Calculated properties

Compound; Space group; Case; Method; Remark; Formation energy E_f [eV]
B2Al3P4As; R3m; neutral B-on-Al antisite (site 3 of 3), 40-atom cell, from the pure elements; DFT (LDA); doubtful: it includes the strain energy of another functional's geometry; 1.0